{"formula": "Ca₂Li₂MgSn₂Te₆", "sg": "R3m", "xc": "r2SCAN", "density [g/cm³]": 4.64, "energy above competing phases [meV/atom]": 36, "cohesive energy [eV/atom]": 3.32}
{"formula": "As₂Ni₄Sc", "sg": "P4₂/mnm", "xc": "r2SCAN", "density [g/cm³]": 7.76, "energy above competing phases [meV/atom]": -20, "cohesive energy [eV/atom]": 4.65, "states at Fermi level [per eV per atom]": 0.62}
{"formula": "Sc6SiS5", "sg": "C2/m", "xc": "r2SCAN", "density [g/cm³]": 3.48, "energy above competing phases [meV/atom]": 3, "cohesive energy [eV/atom]": 5.55, "states at Fermi level [per eV per atom]": 0.42}
{"formula": "ScTiN", "sg": "R-3m", "xc": "r2SCAN", "density [g/cm³]": 4.21, "energy above competing phases [meV/atom]": 71, "cohesive energy [eV/atom]": 5.90, "states at Fermi level [per eV per atom]": 0.58}
{"formula": "LiNS₂₅Ta₄Ti₉", "sg": "P3", "xc": "r2SCAN", "density [g/cm³]": 4.08, "energy above competing phases [meV/atom]": 16, "cohesive energy [eV/atom]": 5.28, "states at Fermi level [per eV per atom]": 0.36}
{"formula": "AlCo₂Nb", "sg": "P4/mmm", "xc": "r2SCAN", "density [g/cm³]": 7.46, "energy above competing phases [meV/atom]": 146, "cohesive energy [eV/atom]": 5.17, "states at Fermi level [per eV per atom]": 0.33}
{"formula": "As₆CoO₂₄Zr₄", "sg": "R3̄", "xc": "r²SCAN+U", "density [g/cm³]": 3.89, "energy above competing phases [meV/atom]": 21}
{"formula": "O₈RhScV₂", "sg": "C2/m", "xc": "r²SCAN+U", "density [g/cm³]": 4.21, "energy above competing phases [meV/atom]": 4}
{"formula": "CrIn₂Mo₅S₆", "sg": "Pm", "xc": "r²SCAN+rVV10", "density [g/cm³]": 5.75, "cohesive energy [eV/atom]": 4.68}
{"formula": "O₁₂Ru₂W₃", "sg": "Cmm2", "xc": "r2SCAN", "density [g/cm³]": 8.03, "energy above competing phases [meV/atom]": 105, "cohesive energy [eV/atom]": 6.00, "states at Fermi level [per eV per atom]": 0.09}
{"formula": "La₂Lu₃Na", "sg": "P3̄m1", "xc": "PBEsol", "density [g/cm³]": 7.42, "energy above competing phases [meV/atom]": 75, "states at Fermi level [per eV per atom]": 1.16}
{"formula": "PtTe₅", "sg": "P2/m", "xc": "r²SCAN+rVV10", "density [g/cm³]": 7.91, "energy above competing phases [meV/atom]": 39, "cohesive energy [eV/atom]": 3.28, "states at Fermi level [per eV per atom]": 0.27}
{"formula": "Ni₂O₇V₂", "sg": "P3̄", "xc": "r²SCAN+rVV10", "density [g/cm³]": 4.68, "energy above competing phases [meV/atom]": 119, "cohesive energy [eV/atom]": 5.60}
{"formula": "HfLa₃Mg₃O₁₂Ta", "sg": "P1", "xc": "r2SCAN", "density [g/cm³]": 6.90, "energy above competing phases [meV/atom]": 61, "cohesive energy [eV/atom]": 6.69}
{"formula": "As₇BiCu₂₄S₃₂", "sg": "P4̄2m", "xc": "HSEsol", "density [g/cm³]": 4.74, "energy above competing phases [meV/atom]": 14}
{"formula": "LaAsO4", "sg": "I41/amd", "xc": "r2SCAN", "density [g/cm³]": 5.13, "energy above competing phases [meV/atom]": 15, "cohesive energy [eV/atom]": 5.62}
{"formula": "AsSeS", "sg": "C2", "xc": "r²SCAN+D4", "density [g/cm³]": 4.02, "energy above competing phases [meV/atom]": 23}
{"formula": "Bi₂Se₆Sr₃", "sg": "R3̄m", "xc": "r²SCAN+rVV10", "density [g/cm³]": 5.84, "energy above competing phases [meV/atom]": 31, "cohesive energy [eV/atom]": 3.93}
{"formula": "Co₃SiTi₂", "sg": "P6₃/mmc", "xc": "r2SCAN", "density [g/cm³]": 6.90, "energy above competing phases [meV/atom]": 94, "cohesive energy [eV/atom]": 5.20, "states at Fermi level [per eV per atom]": 0.89}
{"formula": "GdI₄K", "sg": "P1̄", "xc": "r2SCAN", "density [g/cm³]": 4.65, "energy above competing phases [meV/atom]": 35, "cohesive energy [eV/atom]": 3.27}
{"formula": "BiGaO₈Sn₂", "sg": "Immm", "xc": "r2SCAN", "density [g/cm³]": 7.46, "energy above competing phases [meV/atom]": 47, "cohesive energy [eV/atom]": 4.47}
{"formula": "AlNaO₂", "sg": "Cm", "xc": "r2SCAN", "density [g/cm³]": 2.77, "cohesive energy [eV/atom]": 5.36, "experiment": "AlNaO2 (orthorhombic, Pna21): density 2.754 g/cm³"}
{"formula": "BaF₂HLaO", "sg": "R3̄m", "xc": "r²SCAN+rVV10", "density [g/cm³]": 5.27, "energy above competing phases [meV/atom]": 32, "cohesive energy [eV/atom]": 5.54}
{"formula": "GeHfSb₆Te₁₂", "sg": "P3m1", "xc": "r²SCAN+rVV10", "density [g/cm³]": 6.31, "energy above competing phases [meV/atom]": 21, "cohesive energy [eV/atom]": 3.11}
{"formula": "As₂F₁₂Mn", "sg": "R3̄", "xc": "r²SCAN+U+rVV10", "density [g/cm³]": 3.89, "energy above competing phases [meV/atom]": -54}
{"formula": "Co₂Ni", "sg": "P3̄m1", "xc": "r2SCAN", "density [g/cm³]": 9.19, "energy above competing phases [meV/atom]": 28, "cohesive energy [eV/atom]": 4.70, "states at Fermi level [per eV per atom]": 0.64}
{"formula": "KTaTe₃W₂", "sg": "P2₁/m", "xc": "r²SCAN+rVV10", "density [g/cm³]": 8.51, "energy above competing phases [meV/atom]": 69, "cohesive energy [eV/atom]": 5.22, "states at Fermi level [per eV per atom]": 0.39}
{"formula": "In₂KLa₄N₃", "sg": "R3̄m", "xc": "PBEsol", "density [g/cm³]": 5.96, "energy above competing phases [meV/atom]": 100, "states at Fermi level [per eV per atom]": 0.54}
{"formula": "Hf₂Lu₂O₇", "sg": "C2/m", "xc": "r2SCAN", "density [g/cm³]": 7.92, "energy above competing phases [meV/atom]": 129, "cohesive energy [eV/atom]": 7.47, "experiment": "Hf2Lu2O7 (disordered fluorite, Fm-3m): density 9.4 g/cm³ (approximate value)"}
{"formula": "Lu₂Mg₇Sn", "sg": "P4/mmm", "xc": "r2SCAN", "density [g/cm³]": 4.48, "energy above competing phases [meV/atom]": 83, "cohesive energy [eV/atom]": 2.51, "states at Fermi level [per eV per atom]": 0.58}
{"formula": "CuKPRb", "sg": "Pnma", "xc": "r²SCAN+rVV10", "density [g/cm³]": 3.24, "energy above competing phases [meV/atom]": 41, "cohesive energy [eV/atom]": 2.73}
{"formula": "NiHf11O24", "sg": "P1", "xc": "r2SCAN", "density [g/cm³]": 9.76, "energy above competing phases [meV/atom]": 44, "cohesive energy [eV/atom]": 7.48}